{"formula": "KLaTi2O6", "sg": "Imm2", "case": "Ba substituting for La, 1 in 4", "xc": "DFT (r2SCAN)", "remark": "doubtful: the moment doesn't fit the electron count, so bands are partly filled on this k-mesh", "total spin moment ms of the cell [μB]": 0.725, "maximum site-projected spin moment [μB]": 0.044}
{"formula": "AlScO3 perovskite", "case": "Sr dopant on a Sc site, 1 in 8", "xc": "HLE16", "total spin moment ms of the cell [μB]": 0.999, "maximum site-projected spin moment [μB]": 0.158}
{"formula": "AlB2P2As", "sg": "C2", "case": "Se substituting for P (next to 2 Al and 2 B), 1 in 12", "xc": "r²SCAN+rVV10", "total spin moment ms of the cell [μB]": 1, "maximum site-projected spin moment [μB]": 0.281}
{"formula": "tetragonal SrTiO3", "sg": "I4/mcm", "case": "F substituting for O (6-fold site), 4.17% F", "xc": "DD-RSH-CAM", "remark": "doubtful", "total spin moment ms of the cell [μB]": 0.250, "maximum site-projected spin moment [μB]": 0.034}
{"formula": "Co3Si", "sg": "Pm-3m", "case": "neutral Si vacancy, 32-atom cell", "xc": "DFT (PBEsol)", "remark": "doubtful", "total spin moment ms of the cell [μB]": 13.54}
{"formula": "Cu2BaO2", "sg": "No. 141", "case": "Hg dopant on a Cu site, 1 in 12", "xc": "r²SCAN+rVV10", "total spin moment ms of the cell [μB]": 1, "maximum site-projected spin moment [μB]": 0.192}
{"formula": "BiInO4", "sg": "No. 13", "case": "N dopant on an O site (next to 2 Bi and 1 In), 1 in 16", "xc": "r²SCAN+rVV10", "total spin moment ms of the cell [μB]": 1, "maximum site-projected spin moment [μB]": 0.832}
{"formula": "AgCsTeS3", "sg": "No. 14", "case": "Mg dopant on an Ag site, 1 in 4", "xc": "r²SCAN+rVV10", "remark": "doubtful", "total spin moment ms of the cell [μB]": 1}
{"formula": "HgNa2Br4", "sg": "No. 65", "case": "neutral Hg antisite on the Na site, 28-atom cell", "xc": "DFT-LDA", "remark": "doubtful", "total spin moment ms of the cell [μB]": 0.313, "maximum site-projected spin moment [μB]": 0.179}
{"formula": "AlIn2PSb2", "sg": "No. 156", "case": "Cd dopant on an In site (site 3 of 4), 1 in 16", "xc": "DFT (r2SCAN)", "remark": "doubtful", "total spin moment ms of the cell [μB]": 0.415, "maximum site-projected spin moment [μB]": 0.043}
{"formula": "B1 MgSe", "case": "Re dopant on a Mg site, 1 in 16", "xc": "DFT (r2SCAN)", "total spin moment ms of the cell [μB]": 0.998, "maximum site-projected spin moment [μB]": 0.903}
{"formula": "spinel GeCu2O4", "case": "Mn dopant on a Cu site, 1 in 8", "xc": "DFT (r2SCAN)", "remark": "not the ground state", "total spin moment ms of the cell [μB]": 10, "maximum site-projected spin moment [μB]": 3.427}
{"formula": "Al2Ga5Sb7", "sg": "No. 119", "case": "Sn dopant on a Sb site (site 4 of 4), 7.14% Sn", "xc": "DFT-LDA", "remark": "doubtful", "total spin moment ms of the cell [μB]": 0.000, "maximum site-projected spin moment [μB]": 0.000}
{"formula": "PtAg2F6", "sg": "No. 148", "case": "Zn dopant on an Ag site, 1 in 8", "xc": "SCAN+rVV10", "total spin moment ms of the cell [μB]": 1, "maximum site-projected spin moment [μB]": 0.210}
{"formula": "FeNa2Br4", "sg": "No. 65", "case": "Cl dopant on a Br site (4-fold site), 1 in 16", "xc": "DFT (r2SCAN)", "total spin moment ms of the cell [μB]": 16, "maximum site-projected spin moment [μB]": 3.633}
{"formula": "MoGe5N8", "sg": "No. 53", "case": "far pair", "xc": "MS0", "total spin moment ms of the cell [μB]": 3.926, "maximum site-projected spin moment [μB]": 1.608}
{"formula": "chalcopyrite-type ZnSiP2", "case": "Bi dopant on a Si site, 1 in 8", "xc": "DFT (PBEsol)", "remark": "doubtful", "total spin moment ms of the cell [μB]": 0.075, "maximum site-projected spin moment [μB]": 0.006}
{"formula": "InMn2CuSe4", "sg": "No. 121", "case": "neutral interstitial O atom, 32-atom cell", "xc": "DFT (r2SCAN)", "total spin moment ms of the cell [μB]": 0.000, "maximum site-projected spin moment [μB]": 4.259}
{"formula": "V3Ba2O9", "sg": "No. 4", "case": "Cr dopant on a vanadium site (site 3 of 3), 1 in 6", "xc": "DFT (PBEsol)", "total spin moment ms of the cell [μB]": 3}
{"formula": "MgZn7S4Se4", "sg": "P3m1", "case": "neutral Li interstitial, 48-atom cell", "xc": "DFT (PBEsol)", "remark": "doubtful", "total spin moment ms of the cell [μB]": 0.369, "maximum site-projected spin moment [μB]": 0.016}
{"formula": "VNbTa2O10", "sg": "No. 38", "case": "Ti dopant on a Ta site (site 1 of 2), 1 in 4", "xc": "DFT (PBEsol)", "total spin moment ms of the cell [μB]": 1, "maximum site-projected spin moment [μB]": 0.090}
{"formula": "HgCoC4N4S4", "sg": "C2", "case": "neutral H interstitial, 28-atom cell", "xc": "r²SCAN+rVV10", "remark": "doubtful: it relaxed to a cell whose proportions differ from the given one's by over 8%", "total spin moment ms of the cell [μB]": 5, "maximum site-projected spin moment [μB]": 2.473}
{"formula": "Zr2Sn3S5Se5", "sg": "P3m1", "case": "Br substituting for S (site 3 of 5), 1 in 15", "xc": "TM", "remark": "doubtful: the moment doesn't fit the electron count, so bands are partly filled on this k-mesh", "total spin moment ms of the cell [μB]": 0.618, "maximum site-projected spin moment [μB]": 0.119}
{"formula": "CoC4N2H4Cl2", "case": "neutral N antisite on the C site in a sheet, 26-atom cell", "xc": "DFT (r2SCAN)", "total spin moment ms of the cell [μB]": 7, "maximum site-projected spin moment [μB]": 2.629}
{"formula": "zinc-blende ZnSe", "sg": "F-43m", "case": "C substituting for Se, 6.25% C", "xc": "DFT (PBEsol)", "remark": "doubtful: the moment doesn't fit the electron count, so bands are partly filled on this k-mesh", "total spin moment ms of the cell [μB]": 0.590, "maximum site-projected spin moment [μB]": 0.132}
{"formula": "K3InCl6", "sg": "R-3", "case": "neutral Cu interstitial, 30-atom cell", "xc": "PBEsol+D3(BJ)", "total spin moment ms of the cell [μB]": 1, "maximum site-projected spin moment [μB]": 0.192}
{"formula": "tetragonal VLaO4", "case": "Pt dopant on a vanadium site, 25% Pt", "xc": "optB88-vdW", "total spin moment ms of the cell [μB]": 1, "maximum site-projected spin moment [μB]": 0.404}
{"formula": "AlSc3Y2N6", "sg": "No. 5", "case": "neutral vacancy on the Y sublattice (site 1 of 2), 48-atom cell", "xc": "DFT (r2SCAN)", "remark": "doubtful: the moment doesn't fit the electron count, so bands are partly filled on this k-mesh", "total spin moment ms of the cell [μB]": 1.596, "maximum site-projected spin moment [μB]": 0.494}
{"formula": "In3PAs2", "sg": "No. 6", "case": "Fe dopant on an In site (site 3 of 6), 4.17% Fe", "xc": "DFT (r2SCAN)", "total spin moment ms of the cell [μB]": 5, "maximum site-projected spin moment [μB]": 3.590}
{"formula": "Bi2AuK2Rb3", "sg": "No. 166", "case": "neutral vacancy on the Au sublattice, 32-atom cell", "xc": "hybrid DFT (HSE06)", "total spin moment ms of the cell [μB]": 1, "maximum site-projected spin moment [μB]": 0.193}
{"formula": "double perovskite ReCoBa2O6", "case": "Cd dopant on a Co site, 1 in 4", "xc": "DFT (PBEsol)", "remark": "not the ground state", "total spin moment ms of the cell [μB]": 7, "maximum site-projected spin moment [μB]": 2.312}
{"formula": "SnMn4O8", "sg": "No. 12", "case": "S dopant on an O site (site 2 of 3), 1 in 16", "xc": "r²SCAN+rVV10", "remark": "not the ground state", "total spin moment ms of the cell [μB]": 32, "maximum site-projected spin moment [μB]": 3.552}